Simulation summary

## Mo self-adatom at a close-packed step on Mo(110), Si impurities filling alternate edge positions
transition-state theory on PBEsol with r2SCAN+rVV10's prefactor results
remark: the same calculation in r2SCAN+rVV10 missed its lab check on barriers; the adatom is metastable, as it's lower once it enters or rearranges the surface; the added element's arrangement is assumed
interlayer mass-transport rate per path, hopping mechanism, downward, at 25 °C: 1.2e-17 s⁻¹
interlayer mass-transport rate per path, hopping mechanism, downward, at 100 °C: 1e-11 s⁻¹
interlayer mass-transport rate per path, hopping mechanism, downward, at 250 °C: 6.1e-05 s⁻¹
interlayer mass-transport rate per path, hopping mechanism, downward, at 400 °C: 0.34 s⁻¹

## amorphous InGaZnO_x (In/Ga/Zn molar ratio 2/3/1), In atom (bonded to 5 O; 3.90 Å from the defect) at an O vacancy holding two H (charge 0; as two H on metals; the missing O was bonded to 1 In and 2 Ga; nearest metals Ga at 1.8 Å, In at 2.1 Å, Ga at 2.5 Å, Zn at 3.3 Å and Ga at 3.4 Å)
r2SCAN results
remark: not checked against measurements; a learned potential made the glass; with the core hole its sign may differ
initial-state contribution to the In 1s binding energy shift from the average over In atoms in the defect-free film: 0.16 eV
In 1s binding energy shift in the initial-state approximation, relative to the same atom without the defect: -0.04 eV

## NH₂/NH-terminated β-Si₃N₄(0001) with 6.0 NH₂ nm⁻² and 6.0 NH nm⁻², S atom (bonded to N of the surface; accepting 2 H bonds from N) of adsorbed atomic S, coverage 0.67 per nm²
HSE06 ΔSCF on r2SCAN+rVV10 geometries results
remark: not checked against measurements; at best metastable, as a reacted form is lower
S 2p3/2 BE shift from S with 2 bonded H neighbors in H₂S vapor: -5.00 eV

## Ru(C₂H₅)(CO)₂ on Ru(101̄5)
rev-vdW-DF2 results
remark: this method missed its lab check
energy of formation from Ru(s), CH₄(g), H₂O(g) and H₂(g): 2.45 eV

## t-phase Hf₀.₅Zr₀.₅O₂ (space group P42/nmc) with 12.5 cation% Gd and 12.5 cation% Nb, stress-free, one quasi-random Hf12Zr12Gd4Nb4O64 cell
PBEsol results
remark: not checked against measurements
min(a_pc, b_pc, c_pc): 5.100 Å
intermediate pseudocubic lattice constant: 5.113 Å
largest pseudocubic lattice parameter: 5.182 Å

## amorphous HfF₄, ligand transfer F* + AlCl(CH3)2 → Cl* + AlF(CH3)2, which hands Cl to a top Hf atom (originally bonded to 6 F), 1.39 nm² cell
RPBE//r2SCAN+rVV10 results
remark: not checked against measurements; a ligand has nearly transferred in the adsorbed state; one site of one small amorphous model
energy of adsorption before the reaction step (negative if bound): -0.66 eV

## β-gallium sesquioxide [C2/m, no. 12], Te atom occupying an O lattice site, in its lowest form at each charge
HSE06 results
remark: not checked against measurements
ΔV_rel (q = +2, E_F = E_V): 18.6 Å3
relaxation volume for q = +2, E_F at the CBM: 33.5 Å3
rate of change of the formation energy with equibiaxial tensile strain in (001), charge +2, Fermi level at the top of the valence band: -185 meV/%
first derivative of the defect formation energy with respect to tensile strain, [100] uniaxial stress, q = +2, Fermi level pinned at the top of the valence band: -16 meV/%

## single Ru adatom on Zn-substituted Co(0001) (Zn in 1/4 of the top layer)
RPBE results
remark: the added element's arrangement is assumed
energy change on exchange with a top-layer atom: -1.076 eV

## intrinsic (111) fault in a sphalerite-structure In₀.₂₅Ga₀.₇₅P random alloy, without segregation
PBEsol on r2SCAN geometries results
remark: the same calculation in r2SCAN missed its lab check
fault energy per unit area: 28.1 mJ/m²

## 6-layer stack of H-MoTe2 in AbA BcB AbA BcB AbA BcB stacking, sites lettered from the bottom, anions in capitals
LDA results
remark: not checked against measurements
lattice parameter fixed to that of the isolated monolayer: 3.465 Å
electrostatic potential step Δφ across the slab (vacuum above minus below): -70.5 mV
2D polarization P_z (+z upward, normal to the layers): -0.624 pC/m

## bare Cu(111) surface, RuO4 adsorbed on a full inhibitor layer of 1,2,4-triazole (bound by triazole → C2H2N3* + ½ H2; 5.4 per nm²), 1.48 nm² cell, gas at 10 Pa
transition-state theory on optB88-vdW//r2SCAN+rVV10 results
remark: not checked against measurements; it binds more strongly between the inhibitors; with estimated vibrations
log10 of the fractional coverage of physisorbed or chemisorbed intact molecules in equilibrium with the gas at 250 °C, not counting reactions: -7.1

## La4Si4I3 [C2/m], r2SCAN structure, axes b < c < a
PBEsol + Boltzmann transport with a constant mean free path results
remark: the same calculation in r2SCAN missed its lab check; without dispersion, so weakly bound layers or chains may lie too far apart; may not be converged; so anisotropic that a polycrystal's value can lie far from the mean
Hall carrier density at 295 K from the absolute value of the average Hall coefficient: 0.378 ×10²² cm⁻³
Hall mobility per nm of mean free path at 295 K: 2.29 cm² V⁻¹ s⁻¹

## a-In-Ga-O (cation ratio In:Ga = 2:1), O atom (bonded to 3 In and 1 Ga; to 2 In and 1 Ga without the defect; 2.71 Å from the defect) at an O vacancy holding one H (charge -1; as H on metal; the missing O was bonded to 3 In and 1 Ga; nearest metals In at 1.7 Å, Ga at 2.2 Å, In at 2.2 Å, Ga at 2.5 Å and Ga at 3.5 Å)
HSE06 on r2SCAN geometries results
remark: such values missed their lab check; a learned potential made the glass; metals trap two of the electrons, and in HSE06 such forms are almost never as stable as charge +1; the sign means little, as η is near 1
¹⁷O C_Q: 2.00 MHz

## amorphous Al3O3N, reaction Al-N + H2O → Al-OH + H-N of one molecule with one Al-N bond, at one 1.78 Å bond picked as typical, with the attacked Al bonded to 2 O and 2 N, and the leaving N to 4 Al at angles of 94°, 110° and 116° to the bond
r2SCAN on r2SCAN+rVV10 geometries results
remark: the same calculation in r2SCAN+rVV10 missed its lab check on reaction energies; a learned potential made the glass; other bonds change too; the search is unsure in glasses with a metal; the attacked bond doesn't fully break
ΔE_r with respect to the isolated gas molecule and the empty glass host (exothermic if < 0): 0.88 eV

## gas-phase reaction Ti(SiMe3)(OMe)3 → Ti(OMe)3 + SiMe3
ωB97M-V//PBE0-D3(BJ) results
remark: not checked against measurements
bond-breaking enthalpy at 298 K: 192.2 kJ/mol
ΔG_rxn at 298 K and 1 bar: 130 kJ/mol
ΔG_rxn at 500 K and 1 bar: 85 kJ/mol
ΔG_rxn at 700 K and 1 bar: 41 kJ/mol

## gaseous NbF2Cl3, name: trichlorodifluoroniobium
binary-encounter-Bethe (BEB) theory on Hartree-Fock orbitals with an ωB97M-V threshold results
remark: not checked against measurements; Hartree-Fock's electronic state may differ from DFT's
total EI cross section (15 eV): 0.604 Å²
total EI cross section (20 eV): 3.30 Å²
total EI cross section (30 eV): 7.80 Å²
total EI cross section (50 eV): 11.9 Å²
total EI cross section (70 eV): 13.1 Å²
total EI cross section (100 eV): 13.2 Å²

## reaction Pt(CH3C(O)CHC(CH2)O)* → Pt* + CH3C(O)CHC(CH2)O* on Si-terminated PtSi(011) (axes b < a < c)
rev-vdW-DF2 results
remark: this method puts whole depositions too far uphill
energy of reaction with all species adsorbed separately: -0.19 eV

## gas-phase reaction SiH3(CF3) → SiH2(CF3) + H
a collision-limit estimate on r2SCAN-D4//PBE0-D3(BJ) results
remark: not checked against measurements
log10(k∞,max/s⁻¹) at 200 °C: -23.6
log10(k∞,max/s⁻¹) at 300 °C: -16.5
log10(k∞,max/s⁻¹) at 400 °C: -11.4

## diamond cubic Si [Fd-3m], Ge on Si's site next to interstitial Fe, charge +1, spin 3/2, about Cs symmetry, nucleus: Si with 3 Si at 2.35 Å and 1 Ge at 2.39 Å, 4.62 Å from the atom with the most spin
r2SCAN on HSE06 geometries results
Voronoi spin population of the atom: 0.007 electrons

## free pair of neutral silicon and osmium atoms, lowest electronic state found, relative to the separate atoms
scalar-relativistic MP2 results
remark: not checked against measurements
pair potential V(r) at r = 0.25 Å: 9922.1 eV
pair potential V(r) at r = 0.3 Å: 6331.6 eV
pair potential V(r) at r = 0.6 Å: 831.7 eV
pair potential V(r) at r = 0.7 Å: 491.0 eV
pair potential V(r) at r = 0.8 Å: 301.8 eV

## amorphous InGaZnO_x (In/Ga/Zn molar ratio 10/1/1), O atom (bonded to 2 In and 1 Ga; 2.80 Å from the defect) at interstitial H (charge -1; as a hydroxyl; nearest metals In at 2.6 Å, Ga at 2.7 Å, In at 2.7 Å, In at 3.1 Å and Zn at 3.2 Å)
r2SCAN results
remark: such values missed their lab check; a learned potential made the glass; metals trap two of the electrons, and in HSE06 such forms are almost never as stable as charge +1; includes a lasting rearrangement of the glass
¹⁷O C_Q: 5.24 MHz
electric field gradient asymmetry parameter: 0.12

## monoclinic HfO2 [P21/c], interstitial Cr, in the growth that favours it most, with chemical potentials relative to the elements of 0 eV for Cr
r2SCAN with HSE06 band edges results
remark: a lower state may be missing; the defect may not keep this charge in a larger cell; an unsure finite-size correction; not checked against measurements
defect formation energy at the valence band maximum (q = +6): -6.92 eV

## RhSi (rhodium monosilicide) [Pnma, no. 62], (102) facet, outer planes as cut: Rh/Si/RhSi/Si at depths of 0.0/0.1/0.5/0.8 Å, axes: 5.6 × 3.1 × 6.4 Å
r2SCAN+rVV10//rev-vdW-DF2 results
remark: not checked against measurements
E_vac − E_F: 4.90 eV

## 4H-SiC (P63mc) with a substitutional Ge concentration of 1.0×10²¹/cm³ (2.08% of Si lattice sites), periodic array of neutral dopants, site beside 4 C (hexagonal), at the undoped r2SCAN lattice, site symmetry 3m, no spin-orbit coupling
HSE06 on r2SCAN geometries results
remark: not checked against measurements; another form is close in energy, and other methods may prefer it
number of free carriers per dopant atom in the host bands: 0.00
theoretical doped-supercell band gap (filled to empty bands, sampled k-points): 3.135 eV

## polar orthorhombic HfO₂ with Ce substituting for 18.8% of the cations, stress-free, one quasi-random Hf26Ce6O64 cell
r2SCAN+rVV10 results
Q_Bader(Ce), mean: 2.41 e
Q_Bader(Hf), mean: 2.73 e
Q_Bader(O), mean: -1.33 e

## dissociative attachment process e + Nb(O)H₃ → H⁻ + Nb(O)H₂ in the gas phase
B2GP-PLYP-D3(BJ)//ωB97X-D3(BJ) results
remark: not checked against measurements
0 K thermochemical threshold energy: 2.37 eV

## Ti substituting for Co at the coincidence interface of Si-terminated CoSi2(111) with β-Si3N4(0001), substituting on the most open Co site, one solute atom per 0.49 nm², matched at 4:1 surface cells, rotated by 0°, Si3N4 strained by -1.2% and -1.2%
r2SCAN results
remark: not checked against measurements; an idealized interface, with no sites tried inside the Si3N4
E_seg relative to a substitutional site in bulk CoSi₂ (negative if bound): -0.56 eV

## polar orthorhombic (Pca21) ZrO2 with La on 6.25% of the cation sites and F on 3.12% of the anion sites, stress-free, one quasi-random Zr30La2O62F2 cell
r2SCAN results
mean strain-clamped static permittivity, electronic plus ionic: 26.7
static k value along the long a-axis at fixed strain: 21.9
static relative permittivity ε_r along the b axis at constant strain: 28.7
ε_33^S (static, polar axis c): 29.5

## diamond-cubic Ge [Fd-3m], Mn on Ge's site, net spin 3 μB at charge 0 and 4 μB at charge -1
HISS results
remark: may be a broken-symmetry spin state; from an extrapolated curve; such barriers missed their lab check, and real ones can be far lower
classical barrier to electron trapping by the defect in charge state 0, from configuration-coordinate curves: 1.96 eV
ΔE_b for hole capture, q = -1 (classical, from potential energy curves along the configuration coordinate): 0.23 eV

## Ni(CO)4 adsorbed on bare NiAl(110), coverage 1.08 per nm², intact
rev-vdW-DF2 results
remark: the same calculation in r2SCAN+rVV10 missed its lab check; partly dissociated, with a bond stretched by over 18%; at best metastable, as a reacted form is lower in r2SCAN+rVV10
adsorption energy (negative if bound): -1.72 eV

## interstitial H near the monoclinic ZrO₂(001)/amorphous SiO₂ interface, 0.9 Å into the amorphous SiO2 from interface 1, bonded to 1 O at charge +1, bonded to 1 Si at charge -1
HSE06 results
remark: one site in one model
net spin polarization N↑ − N↓ in charge state -1: 0.00 μ_B
distance from the H atom to its nearest bonded neighbor, Si, in the -1 charge state: 1.464 Å
partial charge of the hydrogen atom from intrinsic atomic orbitals, charge state -1: -0.20 e

## InP (space group F-43m) doped with 6.1×10²⁰ cm⁻³ C occupying 3.12% of the In sublattice, periodic array of neutral dopants, at the undoped r2SCAN+rVV10 lattice, site symmetry 3m, no spin-orbit coupling
LAK on r2SCAN geometries results
remark: not checked against measurements; another form is close in energy, and other methods may prefer it
theoretical centre of gravity of the majority-spin impurity band in the band gap above the top of the valence band: 0.35 eV
theoretical offset from the valence band maximum to the bottom of the majority-spin in-gap dopant band: 0.30 eV
theoretical majority-spin in-gap impurity band maximum above the valence band edge: 0.39 eV
occupation of the spin-up (majority) impurity band in the bandgap: 100 %
C character of the majority-spin in-gap impurity band: 28 %
total projected weight on C's neighbors of the in-gap impurity states in the majority spin channel: 21 %